DFT results

r2SCAN predicts that volume diffusion of ruthenium in iridium (remark: this method missed its lab check; not relaxed in its magnetic state) has a relative energy of the substitutional Ru–vacancy pair on Ir sites, referenced to the most stable Ru state there of 1.66 eV.